First-principles data

gas-phase conversion of Co(CH$_{2}$CHCH$_{2}$)(CO)$_{3}$ to Co(SiCl$_{3}$)(CO)$_{3}$ via silylation by Si$_{2}$Cl$_{6}$ with release of SiCl$_{3}$CH$_{2}$CHCH$_{2}$ by transition-state theory with Eckart tunneling on PW6B95-D3(BJ)//ωB97X-D3(BJ) (remark: not checked against measurements; part of the path wasn't followed, so the barrier may be higher) => log10 of the high-pressure-limit rate constant (cm³ molecule⁻¹ s⁻¹) at 100 °C -36.6, log10 of the high-pressure-limit rate constant (cm³ molecule⁻¹ s⁻¹) at 200 °C -32.3, log10 of the high-pressure-limit rate constant (cm³ molecule⁻¹ s⁻¹) at 300 °C -29.4, log10 of the high-pressure-limit rate constant (cm³ molecule⁻¹ s⁻¹) at 400 °C -27.4
Si vacancy near the interface of pseudomorphic Ge on Si(001), 4.8 Å from interface 1 into the Si, bonded to 4 Si atoms by HSE06 (remark: one site in one model; one charge is only metastable; this method missed its lab check) => E(0/-1) − E$_{V}$, with E$_{V}$ of Ge -0.20 eV, (0/-1) charge transition level below the CBM of Ge 0.65 eV, E(0/-1) − E$_{V}$, with E$_{V}$ of Si 0.76 eV, (0/-1) charge transition level below the CBM of Si 0.37 eV, E(-1/-2) − E$_{V}$, with E$_{V}$ of Ge -0.10 eV, (-1/-2) charge transition level below the CBM of Ge 0.55 eV
O-vacancy defect near the interface of an amorphous Al$_{2}$O$_{3}$ film on amorphous SiO$_{2}$, 1.2 Å into the amorphous Al2O3 from interface 2, total charge +1, reaction: H in the O vacancy → the vacancy + H on a nearby anion by r2SCAN + harmonic transition-state theory (remark: one path at one site in one model; may include a change elsewhere in the stack; more than one step, with one saddle converged; only H's modes are counted; no tunnelling; not checked against measurements) => forward H/D kinetic isotope effect at 125 °C 2.1, forward H/D kinetic isotope effect at 400 °C 1.7, k$_{H}$/k$_{D}$ for the reverse reaction at 125 °C 3.8, k$_{H}$/k$_{D}$ for the reverse reaction at 400 °C 2.4
a-InGaZnO (In:Ga:Zn = 1:2:1), nearest metal to an H on metal at an O vacancy holding one H (charge -1; with two electrons trapped on metals) by HSE06 ΔSCF on r2SCAN geometries (remark: not checked against measurements; a learned potential made the glass; without the cell's charged background, about 0.2 eV higher per unit of positive charge; some sites may ionize in a larger cell; some sites aren't minima in HSE06; some sites include a lasting rearrangement of the glass; most sites are probably less stable than at charge +1) => Ga 2p core-level shift (CLS) averaged over 15 Ga sites and referenced to the mean Ga binding energy in the defect-free film -0.27 eV, minimum Ga 2p core-level binding-energy shift over 15 Ga sites (relative to the Ga mean in the defect-free film) -0.84 eV, Ga 2p BE shift vs. the defect-free film's Ga mean (highest of 15 sites occupied by Ga) 0.27 eV, Ga 2p core-level binding energy shift relative to the Ga average in the defect-free film, averaged over the 9 sites bonded to 3 O and 1 H -0.19 eV, Ga 2p core-level binding energy shift relative to the Ga average in the defect-free film, averaged over the 6 sites bonded to 4 O and 1 H -0.38 eV
single WSe$_{2}$ sheet, one impact of a neutral 25 eV Kr atom, incidence 0° from the normal, target 0.1 Å from the outermost W, straight path 1.84 Å and 1.87 Å from two Se atoms at the top, T$_{slab}$ = 0 K, depth counted down from the host's highest atom, negative above by r2SCAN molecular dynamics (remark: one trajectory, not a mean) => projectile–nearest-atom separation at 1.3 fs 4.00 angstrom, projectile–nearest-atom separation at 9.8 fs 3.44 angstrom, projectile–nearest-atom separation at 18.5 fs 2.91 angstrom, projectile–nearest-atom separation at 27.5 fs 2.47 angstrom, projectile–nearest-atom separation at 38 fs 2.19 angstrom, projectile–nearest-atom separation at 40.7 fs 2.17 angstrom
HfZrO4 (Pc), La on Zr's site next to Si on Hf's site, polar orthorhombic phase, Hf and Zr in alternate (001) planes, charge 0, spin 1/2, about C1 symmetry, nucleus: Zr with 7 O at 2.03 to 2.41 Å, 2.05 Å from the atom with the most spin by PBEsol on HSE06 geometries (remark: a lower, rearranged state exists) => N↑ − N↓ in the atom's Voronoi cell -0.005 electrons
4H-carborundum, Ir$_{\mathrm{C}}$, 4H crystal with 1E20 cm-3 defects of charge -1, Ir sitting off the k-type C lattice site, carrier-phonon scattering omitted by PBEsol (partly with r2SCAN force constants) + T-matrix and Boltzmann transport (remark: the same calculation in r2SCAN missed its lab check on dopants that give free carriers; the defect's scattering is probably a little low; from a small supercell, whose images affect the defect strongly) => ⟨τ$_{ph}$-def⁻¹⟩ at 2 THz (IFC perturbation only) 0.30 ns⁻¹, ⟨τ$_{ph}$-def⁻¹⟩ at 3 THz (IFC perturbation only) 1.8 ns⁻¹, ⟨τ$_{ph}$-def⁻¹⟩ at 4 THz (IFC perturbation only) 7.0 ns⁻¹, ⟨τ$_{ph}$-def⁻¹⟩ at 6 THz (IFC perturbation only) 83 ns⁻¹, ⟨τ$_{ph}$-def⁻¹⟩ at 8 THz (IFC perturbation only) 130 ns⁻¹, ⟨τ$_{ph}$-def⁻¹⟩ at 12 THz (IFC perturbation only) 100 ns⁻¹
p(2×2)-reconstructed Si(100) (initially bare, buckled dimers) after an uptake of 10.2 Cl atoms nm⁻², one impact of a neutral 50 eV Ar atom, normal-incidence trajectory aimed 0.1 Å off the highest atom (Cl), 0.10 Å from Cl at height 1.0 Å above the top and 1.68 Å from top-level Si, slab at 0 K, at the moment the force on the projectile is greatest by PBEsol on r2SCAN geometries (remark: not checked against measurements; one trajectory, not a mean) => potential energy referenced to the undisturbed surface and a distant projectile 23.57 eV
a-InGaZnO (In:Ga:Zn = 3:1:1), O atom (bonded to 3 In and 1 Zn; to 3 In without the defect; 2.22 Å from the defect) at an O vacancy with one H 3.9 Å away (charge +1; as H on metal; the missing O was bonded to 1 In and 3 Zn; the metals nearest to the vacant site are Zn at 2.0 Å, Zn at 2.1 Å, Zn at 2.4 Å, In at 2.5 Å and In at 3.0 Å) by LAK on r2SCAN geometries (remark: such values missed their lab check; a learned potential made the glass) => ¹⁷O C_Q 2.55 MHz
pristine RuAl(110), ordered monolayer of the sulfonic acid C8H18O3S (R-SO3H → RSO3* + ½ H2, R = octyl), areal density 3.19 nm⁻², 2-molecule supercell by optB88-vdW on rev-vdW-DF2 geometries (remark: this kind of calculation missed its lab check; r2SCAN+rVV10's magnetism here may be an artefact; such changes were mostly too negative; noisy by about 0.05 eV) => work function shift relative to the uncoated surface -2.13 eV
N substituting for O together with added H near the amorphous SiO$_{2}$/amorphous InGaZnO$_{4}$ interface (structural model 2), 1.8 Å from interface 1 on the amorphous SiO$_{2}$ side by HSE06 (remark: one site in one model; the passivant doesn't stay bonded at the defect; includes a wider rearrangement of the stack; an unsure charge correction; not checked against measurements) => binding energy of H relative to a free H atom (positive if bound), Fermi level at the VBM of amorphous InGaZnO$_{4}$ 6.04 eV
CdTe (cadmium(II) telluride), Vac$_{\mathrm{Te}}$, most stable geometry for each charge state by HSE06 (remark: not checked against measurements) => one third of the trace of the isotropic elastic dipole tensor, Tr(P)/3, in the +2 charge state with the Fermi energy at the valence-band edge (positive if the defect expands the lattice) 9.4 eV
bare m-WO$_{3}$(001) with adsorbed BCl$_{3}$, molecularly adsorbed at 0.92 per nm² by rev-vdW-DF2//r2SCAN+rVV10 (remark: not checked against measurements) => electronic adsorption energy ΔE$_{ads}$, exothermic negative -0.84 eV
an extra O atom in amorphous Hf41Si11N48, in one cell, at the highest saddle of the easiest endless path, with nearby atoms Si 1.90, Hf 2.02, Hf 2.15 Å away, without zero-point energy by r2SCAN (remark: not checked against measurements; the glass itself settled at a saddle, which makes this unsure; a most stable site has a host atom moved to another place, and a lower one may have been missed; for H in metallic glasses such barriers are mostly above the measured ones; a learned potential made the glass) => E$_{a}$,diff 2.98 eV
the reaction SiH3CH3* → CH3* + SiH3* on Si-terminated NbSi2(10-12) precovered with 6.5 Br per nm², 1.53 nm² cell by rev-vdW-DF2 (remark: this method missed its lab check on clean surfaces' barriers; the surface itself rearranges; an adsorbed state may be short-lived; the layer rearranges into a higher form than its reference, and a lower one may exist) => energy barrier for the surface reaction from the adsorbed initial state 1.73 eV
amorphous In-Ga-Zn oxide (In:Ga:Zn = 1:4:1), O atom (bonded to 1 In, 1 Ga and 2 Zn; 3.48 Å from the defect) at interstitial H (charge -1; as a hydroxyl; nearest metals Ga at 2.3 Å, Zn at 2.6 Å, Ga at 2.6 Å, In at 2.8 Å and Zn at 2.9 Å) by LAK on r2SCAN geometries (remark: such values missed their lab check; a learned potential made the glass; metals trap two of the electrons, and in HSE06 such forms are almost never as stable as charge +1; includes a lasting rearrangement of the glass) => ¹⁷O C_Q 1.87 MHz